Simulation summary

When a periodically ordered alloy containing 1 Au_Cu per 16 Cu lattice sites in copper (space group Fm3̄m) (neutral Cu₁₅Au cell of space group Im-3m, uniaxial tension along [110], other stress components relaxed) is calculated with r²SCAN, the σ_true (tension, ε = 10%) is 4.21 GPa.